Simulation summary

r²SCAN on r²SCAN+rVV10 geometries predicts that a V atom (in C3H7O2V; bonded to 2 O, and to 2 O of the surface) of the adsorbed product of the step O-H* + O-VO(OiPr)2* → (O)2VO(OiPr)* + iPrOH (earlier: VO(OiPr)3 binds at O-H and loses OiPr as iPrOH) on a-SiO₂ (4.1 OH/nm²) (coverage 0.69 per nm²) (remark: one small patch, and a learned potential made the glass; the surface is metastable, as it has a lower form; the product may have lower forms) has a V Bader charge (ground state) of 2.20 e.